Calculated properties

Task: estimate the DFT (r2SCAN) result for Fe$_2$Zn (space group #69).
Answer: volume 12.4 Å³/atom